{"compound": "La3YO6", "space_group": "R-3", "system": "Cl on O's site, site 18f at 0.03 0.21 0.41", "method": "r2SCAN with HSE06 band edges", "300 K emission peak width (FWHM) for capture of a VBM hole by the 0 charge state [eV]": 0.59}
{"compound": "zinc molybdenum oxide (Zn₃Mo₂O₉)", "space_group": "P2₁/m", "system": "molybdenum on the zinc site (MoZn), site multiplicity 2, Wyckoff letter e, coordinates 0.35 0.25 0.2", "method": "r2SCAN with HSE06 band edges", "remark": "further charges may be stable", "300 K emission peak width (FWHM) for capture of a VBM hole by the +1 charge state [eV]": 0.67}
{"compound": "arsenopyrite-type RuSbTe", "space_group": "P21/c", "system": "O on Te's site", "method": "r2SCAN with HSE06 band edges", "remark": "further charges may be stable", "FWHM at 300 K of the luminescence from electron capture by a centre of charge +1 [eV]": 0.26}
{"compound": "tetragonal SiS2", "space_group": "I-42d", "system": "S on Si's site", "method": "r2SCAN with HSE06 band edges", "300 K emission peak width (FWHM) for capture of a VBM hole by the -1 charge state [eV]": 0.52}
{"compound": "lithium hafnate", "space_group": "C2/c", "system": "oxygen-site nitrogen (NO), Wyckoff site 4c, atomic coordinates 0.25, 0.25, 0", "method": "r2SCAN with HSE06 band edges", "remark": "further charges may be stable", "FWHM at 300 K of the luminescence from electron capture by a centre of charge 0 [eV]": 0.73}
{"compound": "alpha-lanthanum metaborate", "system": "oxygen-site carbon (CO), crystallographic site 8f, atomic coordinates (0.1, 0.31, 0.99)", "method": "r2SCAN with HSE06 band edges", "300 K emission peak width (FWHM) for capture of a VBM hole by the -2 charge state [eV]": 0.84}
{"compound": "zinc-blende GaAs", "space_group": "F-43m", "system": "Mo on Ga's site", "method": "DD-RSH-CAM", "300 K emission peak width (FWHM) for capture of a VBM hole by the 0 charge state [eV]": 0.29}
{"compound": "NOSe₂Tb₃", "space_group": "C2/m", "system": "oxygen-site carbon (CO)", "method": "r2SCAN with HSE06 band edges", "remark": "further charges may be stable", "300 K emission peak width (FWHM) for capture of a VBM hole by the -1 charge state [eV]": 0.41}
{"compound": "strontium copper oxide (SrCu₂O₄)", "space_group": "I4₁/a", "system": "oxygen-site chlorine (ClO)", "method": "r2SCAN with HSE06 band edges", "300 K emission peak width (FWHM) for capture of a VBM hole by the 0 charge state [eV]": 0.23}
{"compound": "rhombohedral perovskite lanthanum gallate", "system": "oxygen-site nitrogen (NO)", "method": "r2SCAN with HSE06 band edges", "FWHM at 300 K of the luminescence from electron capture by a centre of charge 0 [eV]": 0.60}
{"compound": "Al₂Ga₃P₃S₃", "space_group": "Pmm2", "system": "aluminum-site magnesium (MgAl)", "method": "r2SCAN with HSE06 band edges", "remark": "further charges may be stable", "FWHM at 300 K of the luminescence from electron capture by a centre of charge 0 [eV]": 0.44}
{"compound": "magnesium gallium tin arsenide (MgGa₂SnAs₄)", "space_group": "I4̄2m", "system": "tin-site chromium (CrSn)", "method": "r2SCAN+rVV10 with HSE06 band edges", "remark": "further charges may be stable", "FWHM at 300 K of the luminescence from electron capture by a centre of charge 0 [eV]": 0.23}
{"compound": "magnesium tungsten oxide (Mg₃WO₆)", "space_group": "R3̄", "system": "oxygen-site chlorine (ClO), crystallographic site 18f, atomic coordinates (0.02, 0.2, 0.4)", "method": "r2SCAN with HSE06 band edges", "remark": "further charges may be stable", "300 K emission peak width (FWHM) for capture of a VBM hole by the 0 charge state [eV]": 0.70}
{"compound": "silver copper niobium selenide (AgCu₂NbSe₄)", "space_group": "P4̄2m", "system": "niobium-site vanadium", "method": "r2SCAN+rVV10 with HSE06 band edges", "300 K emission peak width (FWHM) for capture of a VBM hole by the -1 charge state [eV]": 0.17}
{"compound": "ordered BaHf₀.₅Ti₀.₅O₃", "space_group": "P4mm", "system": "hafnium vacancy (VHf)", "method": "r2SCAN with HSE06 band edges", "remark": "further charges may be stable", "FWHM at 300 K of the luminescence from electron capture by a centre of charge 0 [eV]": 0.74}
{"compound": "2H-copper scandium oxide", "space_group": "P6₃/mmc", "system": "oxygen vacancy (VO)", "method": "r2SCAN with HSE06 band edges", "remark": "further charges may be stable", "FWHM at 300 K of the luminescence from electron capture by a centre of charge +1 [eV]": 0.43}